Simulation summary

compound & case & method & remark & result \\
\hline
H_i in a-In-Ga-Zn-O (In:Ga:Zn = 4:1:1) & sample #3 (174 atoms), Fermi level at the CBM, relative to ½H2 & HSE06 (relaxed in HSE06) & a learned potential made the glass; not checked against measurements & formation energy at the most stable site (charge +1) -1.26 eV \\
interstitial hydrogen in amorphous indium hafnium oxide (In:Hf = 5:1) & sample #3 (155 atoms), Fermi level at the CBM, relative to ½H2 & HSE06 (relaxed in HSE06) & a learned potential made the glass; not checked against measurements; includes a lasting rearrangement of the glass & formation energy at the most stable site (charge -1, as a hydroxyl beside two trapped electrons) 0.38 eV \\
interstitial hydrogen in amorphous tin zinc oxide (Sn:Zn = 1:2) & sample #1 (154 atoms), Fermi level at the CBM, relative to ½H2 & HISS & a learned potential made the glass; not checked against measurements; includes a lasting rearrangement of the glass & formation energy at the most stable site (charge -1, as a hydroxyl beside two trapped electrons) -0.79 eV \\